DFT results

- interstitial oxygen near the interface of SiO2 on Si3N4, within amorphous Si3N4, 0.5 Å off interface 1, attached to 2 Si in charge state q = +1, to 2 Si in charge state q = -2: DFT-r2SCAN (remark: one site in one model; the defect moves or rebonds away from this site; its depth differs with its charge; the same calculation in HSE06 missed its lab check) (-1/-2) charge transition level above the a-Si3N4 VBM 1.27 eV